Simulation summary

RPBE run on diffusion of the pair of substitutional S and a vacancy on Cu sites along the Σ5 (310)[001] symmetric tilt grain boundary in θ-CuAl2 (remark: not checked against measurements; the defect's lowest form includes an antisite, and might come apart; a path might leave an antisite behind; a lower path may exist) finished: migration barrier (along [1-30]) = 2.42 eV, migration barrier in the easiest direction minus the bulk's = 0.19 eV, migration barrier in the easiest direction minus the bulk's, plus the segregation energy = -0.60 eV
r2SCAN run on W (Pm-3n), Be migration by the interstitial mechanism (remark: not checked against measurements; activation energies built on it missed their lab check) finished: migration barrier (in all three dimensions) = 0.32 eV
RPBE on r2SCAN geometries run on divanadium nitride (V2N) (P-31m), vacancy-mediated migration of platinum, occupying the V lattice site, associated with a missing V atom (remark: not checked against measurements; activation energies built on it missed their lab check) finished: migration barrier (within the (001) plane) = 2.52 eV, upper bound on the migration barrier (in all three dimensions) = 2.64 eV, top of the highest hop in which the guest moves (above the lowest guest-vacancy pair) = 1.22 eV
RPBE on r2SCAN geometries run on AlTiN2 (I4_1/amd), osmium interstitial migration, ordered alloy (remark: not checked against measurements) finished: migration barrier (along [100]) = 1.85 eV, migration barrier (in all three dimensions) = 1.98 eV, solution energy at the highest saddle (against bulk Os) = 11.49 eV